SiO2(101) (α-cristobalite, 4.9 single silanols/nm²), band of the C-C stretch of CH3 bonded to C (mixed with the N-C stretch of CH3 bonded to N; the higher in wavenumber of 2 such; 3 modes per cell) at the reacting site after the step O-H* + Hf(NEtMe)4 → O-Hf(NEtMe)3* + HNEtMe, cell area 1.6 nm²; r2SCAN+rVV10 (remark: the product may have lower forms); average interatomic distance in the bonds that stretch 1.521 Å; Cartesian interatomic force constant along the bond 18.3 eV/Å²; weight of the assigned motion in the band 30 %
hydroxylated α-Al2O3(1-102), with 4.1 terminal OH and 4.1 bridging OH per nm², band of the O-H stretch of OH bonded to Al (4 modes per cell) at the reacting site before the step O-H* + HfCl4 → O-HfCl3* + HCl, 1.2 nm² cell; r2SCAN+rVV10; average interatomic distance in the bonds that stretch 0.958 Å; Cartesian interatomic force constant along the bond 51.0 eV/Å²
β-Si3N4(0001) with 6.0 OH and 6.0 NH per nm², band of the O-H stretch of OH bonded to Si (one mode per cell) at the reacting site after the step O-H* + HfCl4 → O-HfCl3* + HCl, 1.5 nm² cell; DFT (PBEsol) (remark: the product may have lower forms); average interatomic distance in the bonds that stretch 0.973 Å
(2×1) Ge(001) with H termination everywhere else, band of the symmetric Ge-H stretch of GeH3 bonded to Ge (2 modes per cell) at the reacting site after the step Ge2H6(g) → GeH3* + GeH3* (at the two atoms of one dimer (bare Ge and bare Ge)), cell area 2.6 nm²; rev-vdW-DF2 (remark: the product may have lower forms); average interatomic distance in the bonds that stretch 1.542 Å
a-InGaZnO4 terminated by OH at an areal density of 6.9 nm⁻², band of the C-C stretch of CH3 bonded to C (mixed with the O-C stretch of CH2 bonded to C and O; the higher in wavenumber of 2 such; one mode per cell) at the reacting site after the step O-H* + Si(OEt)4 → O-Si(OEt)3* + EtOH, cell area 1.2 nm²; DFT (PBEsol) (remark: one small patch, and a learned potential made the glass; the product may have lower forms); average interatomic distance in the bonds that stretch 1.512 Å